DFT results

When O1-NiO2 (space group P-3m1) (+1.6% uniaxial strain along [1-100], other dimensions held) is calculated with HSE06+D3 (remark: without LO-TO splitting), the top zone-centre optical mode is 701 cm-1.